Calculated properties

| crystal | symmetry | system | functional | result |
|---|---|---|---|---|
| FeZn3 | R-3m | - | r2SCAN | ρ_calc 7.98 g/cm³; energy relative to competing phases 26 meV per atom; cohesive energy 2.27 eV/atom; electronic density of states at the Fermi level N(EF) 0.19 per eV per atom |
| Be2Mn | Fd-3m | - | r2SCAN | net spin moment 0.00 Bohr magnetons per atom |
| TiCo4In11 | P2/m | - | r2SCAN | shear modulus μ 45 GPa; Young's modulus 115 GPa |
| BeCaMgSb2 | P3m1 | temperature: 300, grain: 50 | Boltzmann equation in PET-MAD, on a structure that the potential relaxed and DFT didn't | proportion of lattice thermal conductivity due to interband phonon tunnelling at 300 K (Boltzmann transport, machine-learned interatomic potential) 3.16 %; 4-phonon scattering normalised by total scattering for heat-transporting modes at 300 K (phonon Boltzmann equation, MLFF) 8.3 %; phonon mean free path at which the normalized cumulative κL reaches 0.5 (BTE with an MLFF, T = 300 K) 39.9 nm; aa component of the lattice thermal conductivity tensor at 300 K (phonon Boltzmann equation, ML interatomic potential) 3.35 W m⁻¹ K⁻¹; b-axis lattice thermal conductivity at 300 K (machine-learned interatomic potential, phonon BTE) 3.35 W m⁻¹ K⁻¹; phonon thermal conductivity along the c axis at 300 K from the BTE with an ML potential 2.94 W m⁻¹ K⁻¹ |
| Mo2CH | P-3m1 | - | r2SCAN | net spin moment 0.00 Bohr magnetons per atom |
| B3NO6Si2 | R32 | - | r²SCAN, static, by perturbation theory | largest static nonlinear optical coefficient d for parallel polarisations 2.62 pm/V; powder average of the second-order non-linear coefficient d at zero frequency 1.81 pm/V |
| In2IrPd | P4/mmm | gap: HSE06 | r²SCAN, with independent particles | thickness giving an optical density (OD) of 3 at a wavelength of 193 nm 47 nm; n (film, λ = 193 nm) 1.97; film extinction coefficient at 193 nm 2.24 |
| D03 TaW3 | - | spin-orbit: if heavy | Ziman's formula (on r²SCAN's electron-phonon coupling, with PBEsol's spin-orbit correction) | temperature coefficient of the phonon-limited resistivity at 300 K (r2SCAN, with any spin-orbit correction) 0.369 % per K |